Relaxed structures from a DFT study of these cases:
- an O vacancy with added 2 F near the interface of amorphous Al2O3 on monolayer MoS2
- an O vacancy near the interface of amorphous Al2O3 on monolayer MoS2

They can include metastable forms and reference structures, such as a clean host or a free molecule. Learned potentials proposed many of the starting structures, and made any amorphous part.

A periodic cell (Al60F2H8Mo16O93S32), relaxed in r2SCAN+rVV10:
211
Lattice="12.6898 0 0 0 10.9897 0 0 0 19.6064" pbc="T T T"
S 3.691 1.601 1.548
S 8.44 4.345 1.546
S 11.623 4.343 1.536
S 0.519 7.093 1.519
S 3.7 7.083 1.536
S 10.016 7.101 1.537
S 2.117 9.836 1.544
S 5.279 9.84 1.549
S 8.438 9.842 1.548
S 0.493 1.611 1.616
S 6.857 1.6 1.553
S 10.026 1.6 1.551
S 2.097 4.34 1.568
S 5.272 4.342 1.551
S 6.855 7.091 1.553
S 11.586 9.84 1.554
Mo 2.108 0.683 3.105
Mo 5.271 0.681 3.11
Mo 8.441 0.68 3.108
Mo 11.605 0.674 3.116
Mo 3.689 3.427 3.116
Mo 6.859 3.431 3.113
Mo 10.034 3.441 3.103
Mo 0.509 3.451 3.135
Mo 2.104 6.184 3.093
Mo 5.273 6.169 3.111
Mo 8.444 6.174 3.103
Mo 11.617 6.186 3.076
Mo 0.502 8.92 3.081
Mo 3.7 8.911 3.097
Mo 6.861 8.926 3.111
Mo 10.022 8.926 3.111
S 11.608 4.387 4.646
S 0.509 7.097 4.644
S 2.095 9.813 4.618
S 0.512 1.598 4.675
S 3.686 1.589 4.665
S 6.857 1.597 4.673
S 10.032 1.609 4.656
S 5.274 4.34 4.676
S 8.449 4.347 4.67
S 2.106 4.37 4.671
S 3.686 7.088 4.663
S 6.862 7.092 4.666
S 10.036 7.091 4.652
S 5.269 9.837 4.667
S 8.443 9.841 4.676
S 11.62 9.831 4.662
H 1.668 10.666 6.62
H 8.174 7.235 6.845
H 8.7 1.397 7
O 11.374 3.405 7.263
H 3.229 2.324 7.363
O 2.262 2.691 7.381
O 2.066 10.971 7.444
O 10.655 8.964 7.633
F 11.264 6.181 7.706
O 8.448 6.976 7.737
O 9.255 1.494 7.776
O 4.74 2.057 7.763
O 12.228 0.621 7.852
O 0.761 8.832 7.892
Al 10.99 1.913 7.992
O 6.674 4.621 8.049
O 3.95 4.903 8.043
O 1.03 5.394 8.04
F 6.442 10.118 7.973
Al 1.22 1.41 8.224
Al 10.127 7.473 8.238
Al 12.143 4.512 8.321
Al 12.005 9.823 8.258
Al 5.317 3.61 8.409
Al 2.339 4.193 8.357
O 2.789 7.606 8.404
Al 1.05 7.159 8.458
O 5.68 7.272 8.548
Al 2.496 9.484 8.502
O 4.214 9.996 8.54
Al 5.328 0.571 8.581
Al 7.107 6.143 8.661
Al 4.096 6.507 8.797
O 6.844 1.352 9.191
O 0.434 2.899 9.176
Al 5.591 8.96 9.21
Al 8.593 1.534 9.487
O 2.212 1.189 9.684
O 10.606 1.991 9.753
O 10.1 7.178 9.929
O 11.534 4.72 9.954
O 0.169 7.283 9.981
O 11.967 9.927 10.046
O 2.665 3.924 10.065
O 9.28 0.041 10.207
O 5.247 3.483 10.212
O 2.033 9.727 10.258
O 4.884 0.597 10.435
O 7.584 6.236 10.367
O 6.871 9.35 10.383
O 3.79 6.218 10.529
Al 1.686 2.6 10.603
O 8.035 2.667 10.749
Al 11.732 3.049 10.748
Al 3.146 0.188 10.85
Al 11.018 0.258 10.798
Al 11.5 6.311 10.78
O 4.624 8.652 10.79
Al 6.188 1.999 10.852
Al 0.531 8.847 10.93
Al 4.027 4.528 11.121
Al 8.203 10.111 11.199
O 12.403 1.264 11.355
Al 8.929 7.165 11.374
Al 3.458 7.635 11.605
Al 5.616 9.956 11.722
O 0.55 3.348 11.811
Al 6.823 5.671 11.842
O 9.204 8.841 11.894
O 7.036 0.216 12.063
O 2.552 1.734 12.084
O 10.567 3.462 12.129
O 10.204 6.178 12.115
O 1.759 7.912 12.08
Al 8.822 3.181 12.182
O 5.305 5.028 12.349
O 12.55 5.74 12.275
O 12.066 8.464 12.354
O 3.882 10.409 12.367
O 10.556 10.853 12.539
O 5.818 2.334 12.635
O 2.878 4.421 12.614
Al 0.679 1.647 12.839
O 7.677 4.375 12.764
O 7.736 6.844 12.806
Al 1.009 4.492 13.107
Al 10.937 4.931 13.129
Al 0.475 7.197 13.143
Al 10.578 9.155 13.122
O 6.178 9.06 13.203
O 8.767 1.849 13.297
O 4.002 7.188 13.3
Al 7.023 1.275 13.641
Al 3.185 2.741 13.593
O 1.336 0.084 13.664
Al 10.283 1.103 13.732
Al 6.049 3.855 13.723
Al 3.086 10.859 13.807
Al 3.406 5.639 14
O 11.976 1.594 14.091
O 1.456 2.903 14.122
O 1.576 5.926 14.137
Al 8.083 5.75 14.16
Al 4.887 8.438 14.178
O 12.181 4.391 14.336
O 9.623 4.82 14.351
O 4.298 3.918 14.496
O 9.441 8.657 14.525
O 3.685 1.314 14.633
O 12.099 7.179 14.672
Al 7.452 9.175 14.778
O 6.917 10.935 14.839
O 6.806 2.645 14.856
O 6.518 5.29 14.862
O 3.607 9.537 14.887
O 11.681 9.774 14.852
Al 0.218 0.016 15.027
O 9.779 0.464 15.252
Al 12.584 2.869 15.396
O 5.993 8.28 15.522
Al 0.031 5.683 15.696
O 3.649 5.923 15.808
O 8.441 6.584 15.779
Al 10.088 7.177 15.806
Al 12.528 8.418 15.969
Al 9.889 4.384 16.08
O 1.123 9.681 16.139
Al 9.998 9.838 16.061
O 0.497 1.316 16.232
O 10.79 2.857 16.261
Al 4.401 4.375 16.264
Al 4.059 1.466 16.384
O 10.988 5.721 16.429
O 0.662 4.153 16.498
Al 2.854 9.564 16.475
O 8.22 9.652 16.462
Al 6.989 2.782 16.619
Al 7.063 5.539 16.643
O 0.956 7.048 16.631
Al 7.041 0.052 16.675
Al 9.834 1.436 16.715
O 3.335 3.039 16.809
O 8.312 4.155 16.819
O 10.902 8.404 16.781
O 5.703 1.343 16.904
O 5.877 4.119 17.094
Al 2.633 6.655 17.105
O 2.997 0.225 17.184
O 8.138 1.47 17.167
Al 5.546 8.117 17.213
O 3.614 8.193 17.313
O 10.553 0.033 17.519
Al 1.963 3.847 17.626
Al 1.347 0.801 17.659
O 6.292 6.691 17.716
O 5.927 9.825 17.722
H 11.329 10.884 18.091
O 2.634 5.317 18.192
H 5.372 10.282 18.363
O 1.507 2.374 18.547
O 0.364 10.831 18.697
H 0.565 9.941 18.989
H 1.032 2.359 19.399

A periodic cell (Al60F2H8Mo16O93S32), relaxed in HSE06+D3(BJ):
211
Lattice="12.6898 0 0 0 10.9897 0 0 0 19.6064" pbc="T T T"
S 0.349 1.73 1.62
S 3.548 1.716 1.569
S 6.71 1.713 1.566
S 9.88 1.713 1.569
S 1.947 4.46 1.589
S 5.124 4.457 1.569
S 8.292 4.461 1.564
S 11.473 4.461 1.56
S 0.37 7.209 1.553
S 3.548 7.199 1.565
S 6.708 7.204 1.571
S 9.869 7.213 1.561
S 1.969 9.947 1.585
S 5.132 9.949 1.57
S 8.292 9.949 1.567
S 11.444 9.953 1.576
Mo 1.961 0.805 3.105
Mo 5.128 0.793 3.106
Mo 8.292 0.792 3.101
Mo 11.461 0.79 3.114
Mo 3.542 3.543 3.113
Mo 6.712 3.543 3.109
Mo 0.36 3.563 3.132
Mo 9.883 3.555 3.102
Mo 1.954 6.298 3.103
Mo 5.126 6.285 3.11
Mo 8.293 6.289 3.105
Mo 11.467 6.299 3.085
Mo 0.351 9.034 3.097
Mo 3.555 9.025 3.107
Mo 6.714 9.034 3.112
Mo 9.875 9.038 3.112
S 3.547 1.706 4.638
S 6.712 1.709 4.646
S 9.878 1.72 4.629
S 8.298 4.46 4.648
S 11.456 4.494 4.631
S 0.357 7.207 4.636
S 3.542 7.201 4.649
S 6.711 7.201 4.649
S 9.884 7.203 4.636
S 1.947 9.94 4.605
S 11.466 9.95 4.646
S 5.129 9.952 4.649
S 0.365 1.714 4.65
S 1.958 4.477 4.652
S 5.128 4.455 4.651
S 8.295 9.954 4.652
H 1.947 10.668 6.62
H 8.842 1.444 6.964
H 3.222 2.365 7.336
O 11.427 3.377 7.284
O 2.258 2.689 7.376
O 2.232 10.961 7.493
H 7.911 7.978 7.617
F 11.19 6.123 7.69
O 10.76 8.931 7.661
O 9.336 1.456 7.782
O 4.727 2.115 7.78
O 8.406 7.128 7.805
F 6.891 9.18 7.795
O 12.322 0.598 7.851
O 0.878 8.839 7.905
Al 11.079 1.889 8.028
O 6.733 4.557 8.024
O 3.932 4.882 8.083
O 1.048 5.409 8.063
Al 1.284 1.379 8.235
Al 12.129 4.559 8.296
Al 10.127 7.476 8.25
Al 12.108 9.795 8.265
Al 5.318 3.653 8.411
Al 2.313 4.158 8.407
O 2.884 7.615 8.425
Al 1.14 7.175 8.476
Al 2.659 9.475 8.529
O 4.486 9.992 8.463
Al 5.17 0.683 8.684
Al 7.179 6.071 8.651
O 5.707 7.101 8.664
Al 4.111 6.456 8.871
O 6.834 1.111 9.148
Al 5.774 8.844 9.143
O 0.5 2.881 9.191
Al 8.57 1.39 9.431
O 2.248 1.155 9.703
O 10.699 1.919 9.776
O 10.178 7.161 9.942
O 11.585 4.705 9.952
O 0.242 7.277 9.982
O 12.066 9.924 10.048
O 2.715 3.861 10.092
O 5.315 3.467 10.208
O 9.334 10.968 10.196
O 2.15 9.709 10.262
O 7.677 6.139 10.36
O 6.917 9.325 10.398
O 4.821 0.685 10.467
Al 1.708 2.557 10.621
O 3.755 6.174 10.58
O 8.037 2.554 10.671
Al 11.796 3.029 10.733
Al 11.09 0.247 10.784
Al 11.568 6.301 10.786
O 4.675 8.609 10.755
Al 3.147 0.199 10.934
Al 6.21 1.941 10.864
Al 0.599 8.831 10.93
Al 4.067 4.484 11.137
Al 8.253 10.074 11.208
O 12.489 1.234 11.361
Al 8.988 7.11 11.366
Al 3.499 7.629 11.61
Al 5.665 9.862 11.713
O 0.589 3.323 11.822
Al 6.883 5.604 11.819
O 9.238 8.795 11.895
O 7.044 0.176 12.036
O 2.582 1.69 12.104
Al 8.851 3.1 12.097
O 10.591 3.421 12.083
O 10.271 6.149 12.118
O 1.805 7.922 12.092
O 5.354 4.996 12.344
O 12.612 5.71 12.258
O 12.11 8.427 12.333
O 3.941 10.361 12.379
O 10.612 10.813 12.509
O 5.865 2.297 12.627
O 2.928 4.363 12.626
O 7.73 4.298 12.709
O 7.79 6.776 12.779
Al 0.722 1.621 12.853
Al 1.053 4.465 13.106
Al 10.975 4.873 13.1
Al 0.521 7.166 13.126
Al 10.626 9.116 13.099
O 8.81 1.78 13.224
O 6.235 8.998 13.193
O 4.043 7.165 13.297
Al 7.068 1.234 13.616
Al 3.217 2.712 13.609
O 1.386 0.054 13.66
Al 10.329 1.061 13.699
Al 6.102 3.808 13.705
Al 3.134 10.825 13.813
Al 3.46 5.603 13.98
O 12.012 1.561 14.077
O 1.491 2.869 14.124
Al 8.144 5.688 14.125
O 1.629 5.896 14.112
Al 4.931 8.41 14.171
O 12.223 4.358 14.311
O 9.667 4.753 14.318
O 4.353 3.873 14.489
O 9.489 8.618 14.501
O 3.724 1.282 14.628
O 12.153 7.151 14.65
O 6.873 2.597 14.825
O 6.584 5.233 14.822
Al 7.498 9.137 14.759
O 11.717 9.747 14.833
O 6.958 10.891 14.806
O 3.665 9.512 14.887
Al 0.266 10.961 15.016
O 9.809 0.434 15.212
Al 12.614 2.833 15.38
O 6.04 8.25 15.504
Al 0.067 5.651 15.67
O 8.497 6.529 15.735
O 3.695 5.879 15.781
Al 10.132 7.146 15.768
Al 9.928 4.35 16.048
Al 12.57 8.379 15.952
Al 10.045 9.804 16.02
O 1.171 9.63 16.084
O 0.53 1.278 16.213
O 10.825 2.822 16.238
Al 4.438 4.333 16.25
Al 4.098 1.426 16.375
O 11.026 5.688 16.389
O 8.266 9.62 16.424
O 0.694 4.118 16.476
Al 2.889 9.529 16.463
Al 7.084 0.014 16.638
Al 7.035 2.74 16.584
Al 7.111 5.491 16.601
O 0.997 7.004 16.607
Al 9.87 1.397 16.677
O 10.941 8.366 16.747
O 3.374 2.998 16.795
O 8.356 4.113 16.79
O 5.745 1.299 16.871
O 8.177 1.429 17.134
O 5.923 4.074 17.054
Al 2.673 6.615 17.07
O 3.022 0.192 17.17
Al 5.591 8.073 17.187
O 3.654 8.15 17.282
O 10.588 10.984 17.472
Al 1.38 0.787 17.645
Al 1.999 3.814 17.596
O 6.338 6.644 17.666
O 5.982 9.773 17.703
H 11.362 10.834 18.042
O 2.683 5.277 18.15
H 5.474 10.208 18.391
O 1.546 2.355 18.539
O 0.364 10.788 18.607
H 0.663 10.166 19.266
H 1.014 2.359 19.35

A periodic cell (Al60F2H8Mo16O93S32), relaxed in HSE06+D3(BJ):
211
Lattice="12.6898 0 0 0 10.9897 0 0 0 19.6064" pbc="T T T"
S 0.449 1.682 1.636
S 3.646 1.669 1.581
S 6.81 1.667 1.582
S 9.981 1.666 1.582
S 2.05 4.409 1.602
S 5.224 4.409 1.584
S 8.394 4.411 1.577
S 11.576 4.411 1.573
S 3.651 7.147 1.575
S 0.472 7.157 1.56
S 6.808 7.156 1.586
S 9.972 7.166 1.572
S 2.068 9.901 1.584
S 5.232 9.905 1.58
S 8.392 9.906 1.579
S 11.542 9.906 1.586
Mo 5.225 0.747 3.12
Mo 8.394 0.746 3.117
Mo 11.561 0.742 3.126
Mo 2.061 0.753 3.116
Mo 0.462 3.516 3.147
Mo 3.642 3.494 3.129
Mo 6.812 3.496 3.124
Mo 9.987 3.507 3.116
Mo 2.057 6.249 3.113
Mo 5.226 6.235 3.126
Mo 8.397 6.239 3.115
Mo 11.571 6.25 3.095
Mo 0.453 8.985 3.099
Mo 3.654 8.976 3.112
Mo 6.814 8.992 3.122
Mo 9.976 8.993 3.123
S 9.983 1.673 4.645
S 11.56 4.448 4.645
S 0.461 7.162 4.643
S 9.988 7.157 4.644
S 2.047 9.885 4.61
S 0.466 1.664 4.664
S 3.642 1.655 4.654
S 6.81 1.663 4.661
S 2.059 4.431 4.667
S 5.228 4.405 4.667
S 8.401 4.412 4.661
S 3.64 7.155 4.66
S 6.816 7.158 4.659
S 5.224 9.904 4.658
S 8.396 9.908 4.665
S 11.57 9.899 4.654
H 1.713 10.65 6.628
H 8.187 7.223 6.862
H 8.746 1.424 7.009
O 11.409 3.378 7.275
H 3.239 2.309 7.383
O 2.28 2.667 7.4
O 2.078 10.945 7.466
F 11.264 6.151 7.712
O 8.457 6.96 7.75
O 10.683 8.934 7.655
O 9.288 1.488 7.792
O 4.763 2.041 7.781
O 12.251 0.599 7.871
O 0.779 8.806 7.912
Al 11.024 1.897 8.016
F 6.426 10.106 7.972
O 6.667 4.616 8.06
O 3.949 4.882 8.064
O 1.044 5.374 8.063
Al 1.24 1.386 8.242
Al 10.142 7.447 8.249
Al 12.161 4.489 8.333
Al 12.027 9.799 8.276
Al 5.322 3.595 8.425
Al 2.343 4.163 8.383
O 2.801 7.583 8.42
Al 1.068 7.136 8.481
Al 2.503 9.46 8.521
Al 5.343 0.557 8.598
O 5.682 7.256 8.563
O 4.214 9.983 8.567
Al 7.11 6.131 8.672
Al 4.103 6.483 8.815
O 6.865 1.328 9.203
O 0.463 2.878 9.186
Al 5.586 8.944 9.222
Al 8.613 1.508 9.496
O 2.224 1.161 9.702
O 10.634 1.962 9.77
O 10.111 7.143 9.935
O 11.553 4.691 9.961
O 0.175 7.26 9.99
O 2.685 3.891 10.083
O 11.991 9.912 10.059
O 9.3 0.019 10.209
O 5.264 3.464 10.221
O 2.044 9.701 10.271
O 4.904 0.577 10.444
O 7.593 6.22 10.372
O 6.873 9.342 10.378
O 3.796 6.196 10.542
Al 1.705 2.571 10.62
O 8.061 2.649 10.744
Al 3.167 0.153 10.845
Al 11.039 0.244 10.801
Al 11.755 3.025 10.76
Al 11.511 6.283 10.784
O 4.633 8.631 10.801
Al 6.214 1.982 10.851
Al 0.542 8.821 10.937
Al 4.043 4.506 11.127
Al 8.215 10.089 11.19
O 12.421 1.252 11.363
Al 8.944 7.138 11.378
Al 3.463 7.617 11.608
Al 5.632 9.949 11.714
O 0.569 3.328 11.817
Al 6.839 5.65 11.845
O 9.213 8.818 11.882
O 7.058 0.196 12.055
O 2.567 1.716 12.097
O 10.583 3.442 12.125
O 10.22 6.155 12.116
O 1.765 7.886 12.079
Al 8.842 3.16 12.178
O 5.321 5.01 12.348
O 12.559 5.711 12.273
O 12.077 8.438 12.352
O 3.896 10.393 12.363
O 10.573 10.828 12.53
O 5.855 2.314 12.624
O 2.892 4.399 12.617
Al 0.695 1.633 12.845
O 7.695 4.353 12.751
O 7.755 6.816 12.803
Al 1.019 4.471 13.11
Al 10.955 4.906 13.121
Al 0.481 7.167 13.133
Al 10.589 9.133 13.11
O 6.194 9.045 13.187
O 8.793 1.826 13.284
O 4.01 7.176 13.298
Al 7.05 1.26 13.623
Al 3.186 2.729 13.594
O 1.346 0.072 13.657
Al 10.304 1.077 13.72
Al 6.068 3.829 13.709
Al 3.094 10.859 13.791
Al 3.418 5.62 13.985
O 11.988 1.573 14.085
O 1.463 2.887 14.122
Al 8.103 5.715 14.145
O 1.587 5.908 14.121
Al 4.893 8.439 14.154
O 12.194 4.369 14.329
O 9.639 4.786 14.333
O 4.318 3.892 14.478
O 9.453 8.636 14.504
O 3.693 1.304 14.622
O 12.102 7.153 14.659
O 6.827 2.622 14.837
O 6.538 5.259 14.844
Al 7.458 9.164 14.752
O 11.69 9.755 14.838
O 6.929 10.919 14.814
O 3.623 9.537 14.865
Al 0.231 10.979 15.016
O 9.791 0.44 15.231
Al 12.588 2.846 15.387
O 6.001 8.269 15.491
Al 0.035 5.66 15.684
O 3.654 5.886 15.788
O 8.466 6.548 15.754
Al 10.108 7.151 15.774
Al 12.535 8.395 15.951
Al 10.006 9.81 16.032
Al 9.898 4.362 16.061
O 1.137 9.648 16.092
O 0.5 1.291 16.221
O 10.794 2.832 16.248
Al 4.423 4.349 16.236
Al 4.071 1.447 16.367
O 10.997 5.696 16.411
Al 2.858 9.547 16.445
O 8.227 9.634 16.428
O 0.668 4.129 16.485
Al 7.052 0.033 16.643
Al 7.004 2.759 16.594
Al 7.08 5.511 16.617
O 0.962 7.022 16.606
Al 9.842 1.406 16.692
O 3.354 3.022 16.793
O 8.324 4.13 16.8
O 10.908 8.378 16.753
O 5.714 1.318 16.879
O 8.146 1.446 17.142
O 5.893 4.093 17.071
Al 2.638 6.631 17.074
O 2.999 0.207 17.161
Al 5.556 8.094 17.175
O 3.62 8.17 17.271
O 10.552 0.003 17.497
Al 1.36 0.797 17.645
Al 1.98 3.834 17.599
O 6.302 6.67 17.673
O 5.944 9.793 17.698
H 11.331 10.845 18.058
O 2.632 5.305 18.17
H 5.412 10.238 18.361
O 1.536 2.366 18.536
O 0.36 10.808 18.637
H 0.664 10.111 19.213
H 1.034 2.364 19.366
